Calculated properties

- CuSn4 [Ccce], (110) surface, 11.1 Å film: r²SCAN calculated bandgap energy 0.00 eV
- cubic SiP2, (001) slab, 11.4 Å slab: r²SCAN density of states N(E) averaged over approximately EF ± 0.2 eV 0.066 states/eV per atom
- Ni3Al4 [C2/m], (110) surface, 10.9 Å film: PBEsol average nearest-neighbor distance ⟨dNN⟩ 2.360 Å, extent of the slab's atomic coordinates along the surface normal 9.216 Å, minimum atomic pair distance r_min 2.308 Å
- Ga3As2Sb [Imm2, #44], (010) slab, 12.5 Å slab: HSE06+D3(BJ) calculated bandgap energy 1.23 eV
- AuIn4 [Ccce, #68]: PET-OMat-S (machine-learned potential) lowest zone-center optical phonon frequency (negative if imaginary) 27.13 cm⁻¹
- Y2C2IBr, sheet: r²SCAN density of states N(E) averaged over approximately EF ± 0.4 eV 0.249 states/eV per atom
- Pt3LiPd [P2/m, #10]: PBEsol crystal density 16.25 g/cm³, average nearest-neighbor distance ⟨dNN⟩ 2.676 Å, a-axis lattice constant 4.674 Å, b-axis lattice constant 2.718 Å, unit-cell edge length c 11.37 Å, lattice angle β of the conventional cell 98.45 deg
- Ta5VC6 [P-3m1, #164]: PBE a-axis lattice constant 3.138 Å, unit-cell edge length c 15.28 Å